Task: estimate the PBEsol on HSE06 geometries result for interstitial F in bixbyite In2O3 (Ia-3) (charge 0, spin 1/2, about C1 symmetry, nucleus: In with 6 O at 2.11 to 2.24 Å, 4.64 Å from the atom with the most spin) (remark: the isotropic part lacks core polarization).
Answer: A$_{iso}$(¹¹⁵In) -35.4 MHz and anisotropic ¹¹⁵In hyperfine interaction constant b (A∥ = a + 2b) 2.32 MHz

Q: What does DFT-r2SCAN give for an O atom (bonded to 1 In and 2 Ga; 2.55 Å from the defect) at an O vacancy (charge 0; the missing O was bonded to 2 Ga and 2 Zn; nearest metals Ga at 1.2 Å, Zn at 1.8 Å, Zn at 1.9 Å, Ga at 2.6 Å and Ga at 2.9 Å) in a-InGaZnO$_4$ (low density, 5.53 g/cc) (remark: not checked against measurements; a learned potential made the glass; with the core hole its sign may differ)?
A: The initial-state contribution to the O 1s binding energy shift from the average over O atoms in the defect-free film is 0.59 eV and the O 1s binding energy shift in the initial-state approximation, relative to the same atom without the defect is 0.03 eV.

Task: estimate the rev-vdW-DF2 result for HNMe2 adsorbed on Mo(110), with half a layer of O in threefold hollows (2×1) (coverage 0.89 per nm², intact) (remark: not checked against measurements).
Answer: adsorption energy, negative when adsorption is favourable -1.28 eV

Task: estimate the ωB97M-V//ωB97X-D3(BJ) result for the gas-phase dissociation InF3(OMe2)⁻ (in loosely held pieces) → InF2(OMe2) + F⁻ (remark: not checked against measurements).
Answer: energy of dissociation at 0 K 2.96 eV

Q: What does ωB97M-V//ωB97X-D3(BJ) give for the vapor-phase elimination of atomic H from CHF$_2$CF$_2$CHF$_2$ to give CHF$_2$CF$_2$CF$_2$ (parent molecule: 1,1,2,2,3,3-hexafluoropropane) (remark: not checked against measurements)?
A: The 0 K bond dissociation energy is 4.35 eV.

Q: What does r2SCAN + Boltzmann transport with a constant mean free path give for orthorhombic Ag$_2$Sr (Imma) (r2SCAN structure, axes a < b < c) (remark: this method missed its lab check)?
A: The effective carrier density derived from the magnitude of the averaged Hall coefficient at 295 K is 1.78 ×10²² cm⁻³ and the Hall mobility μ$_H$ at 295 K per nanometer of mean free path is 1.89 cm²/(V s).

Task: estimate the harmonic transition-state theory on RPBE//rev-vdW-DF2 result for the reaction AlH(CH3)2I* → Al(CH3)2I* + H* on Al-terminated γ-TiAl(110) (remark: an adsorbate has partly split; a reactant or product has no intact minimum).
Answer: decadic logarithm of the forward rate coefficient in s⁻¹ at 200 °C 13.0, decadic logarithm of the forward rate coefficient in s⁻¹ at 300 °C 13.1 and decadic logarithm of the forward rate coefficient in s⁻¹ at 400 °C 13.1

Q: What does B2GP-PLYP-D3(BJ)//ωB97X-D3(BJ) give for gaseous H2SO4 (name: sulfuric acid)?
A: The ionisation energy (vertical) is 12.47 eV and the IP_ad is 11.42 eV.

Q: What does ωB97M-V//r2SCAN+rVV10 give for atomic F adsorbed on α-cristobalite SiO2(101) with 4.9 Cl per nm² (coverage 0.61 per nm²) (remark: not checked against measurements; at best metastable, as a reacted form is lower in r2SCAN+rVV10)?
A: The adsorption energy, negative when adsorption is favourable is -0.35 eV and the adsorption energy with respect to 1/2 F$_2$(g) is 0.47 eV.

Q: What does transition-state theory on optB88-vdW//r2SCAN+rVV10 give for dichlorobis(cyclopentadienyl)hafnium adsorbed on a full inhibitor layer of butanethiol (bound by BuSH + OH* → C4H9S* + H2O; 3.3 per nm²), less one molecule per cell, on amorphous HfO$_2$ with 6.7 OH/nm² (1.19 nm² cell, gas at 10 Pa) (remark: not checked against measurements; one patch of a glass that a learned potential made; with estimated vibrations)?
A: The log10 of the fractional coverage of physisorbed or chemisorbed intact molecules in equilibrium with the gas at 250 °C, not counting reactions is -4.4.

Q: What does transition-state theory on optB88-vdW//r2SCAN+rVV10 give for the reaction HfCl4 → HfCl3* + Cl* at a full inhibitor layer of 2,2,6,6-tetramethyl-3,5-heptanedione (enol) (bound by Hthd → C11H19O2* + ½ H2; 1.9 per nm²), less one molecule per cell, on Ru(0001) (clean surface) (1.57 nm² cell, gas at 10 Pa) (remark: not checked against measurements; with estimated vibrations)?
A: The Arrhenius activation energy at 250 °C, relative to the adsorbed state is 0.15 eV, the log10(k/s⁻¹) from the adsorbed state at 250 °C is 11.6, the log10 of the reverse rate constant in s⁻¹ at 250 °C is 11.4 and the log10 of the site-normalized forward reaction rate in s⁻¹ at 250 °C, treating the reaction as irreversible is 4.1.

Q: What does HSE06+rVV10 on r2SCAN+rVV10 geometries give for free-standing monolayer 1H-MoS$_2$ with one Re_Mo substitutional defect and one adsorbed Na atom (where it lands, in a periodic sheet of 81 atoms)?
A: The HOMO energy relative to the vacuum level on the atom's side is -4.21 eV and the LUMO energy relative to the vacuum level on the atom's side is -3.47 eV.

Q: What does scalar-relativistic r2SCAN give for an isolated neutral Ar–Mn atom pair (lowest electronic state found)?
A: The ΔE from the lowest to the next-lowest electronic configuration found at R = 0.35 Å is 0.04 eV, the ΔE from the lowest to the next-lowest electronic configuration found at R = 0.7 Å is 0.44 eV, the ΔE from the lowest to the next-lowest electronic configuration found at R = 0.9 Å is 0.85 eV, the ΔE from the lowest to the next-lowest electronic configuration found at R = 1 Å is 0.06 eV, the ΔE from the lowest to the next-lowest electronic configuration found at R = 1.1 Å is 0.64 eV and the ΔE from the lowest to the next-lowest electronic configuration found at R = 1.2 Å is 0.55 eV.

Task: estimate the rev-vdW-DF2 result for dissociation of adsorbed SiF$_2$I$_2$ into SiF$_2$I* and I* on Si-terminated Mo$_3$Si(110) (remark: the barrier may be too low, as DFT didn't follow the whole path).
Answer: Si-I separation at the saddle point for the dissociating bond 3.12 Å, absolute value of the transition-state imaginary frequency, frozen slab 42 cm^-1, net QTAIM charge on the adsorbate in the transition state -0.65 e and zero-point energy correction to the forward activation energy 0.00 eV

Task: estimate the PBEsol + Boltzmann transport result for orthorhombic CuMg$_2$ (Fddd) (with a the shortest axis and c the longest) (remark: the same calculation in r2SCAN missed its lab check).
Answer: electron mean free path λ along a at 295 K, from the ρλ product and the phonon-limited resistivity 23.6 nm, electron mean free path λ along b at 295 K, from the ρλ product and the phonon-limited resistivity 21.4 nm, electron mean free path in the c direction at 295 K, as the ρλ product over the electron-phonon resistivity 23.6 nm, λ$_e$ along a (current-weighted, T = 295 K) 25.0 nm, current-weighted electron mean free path along the b axis at 295 K 23.0 nm and current-weighted electron mean free path along the c axis at 295 K 25.6 nm

Q: What does r2SCAN+rVV10//rev-vdW-DF2 give for Si$_2$H$_6$ on Si-precovered Rh(111) (9.9 Si/nm²) (1.01 nm² cell) (remark: the same calculation in rev-vdW-DF2 missed its lab check on clean surfaces; the slab's lower magnetic state isn't used)?
A: The surface binding energy of the adsorbate, E$_b$ (negative if bound) is -0.39 eV.